First-principles data

1. 4H-SiC (space group P63mc), P on Si's site next to interstitial H, 4H polytype, charge +1, spin 1/2, on the hexagonal site of Si, about C3v symmetry, nucleus: C with 4 Si at 1.87 to 1.90 Å, 3.55 Å from the atom with the most spin, mean of 3 alike: r²SCAN on HSE06 geometries (remark: this charge is never the stable one; in a test radical the isotropic part was over 25% off the all-electron value) A_iso(¹³C) 4.41 MHz, b(¹³C) (where A∥ = a + 2b) 0.23 MHz
2. cubic diamond (C), Cu_C, charge -1, spin 1, about C2v symmetry, nucleus: C with 4 C at 1.50 to 1.56 Å, 2.61 Å from the atom with the most spin, mean of 4 alike: HSE06 A_iso(¹³C) -7.65 MHz, b(¹³C) (where A∥ = a + 2b) 0.68 MHz, spin-up minus spin-down electron count in the atom's Voronoi cell -0.001 electrons, s-orbital spin population in the atom's PAW sphere -0.002 electrons, p-orbital spin population in the atom's PAW sphere -0.008 electrons